DFT results

At the mBEEF level, Sr₂LaInTe₄ (space group No. 10) shows a hole mass (harmonic mean over directions) of 0.449 m_e.